{"formula": "Ba₄HgCdAs₄", "sg": "Cm", "xc": "DFT-r2SCAN", "density [g/cm³]": 5.87, "energy above competing phases [meV/atom]": 0, "cohesive energy [eV/atom]": 3.24}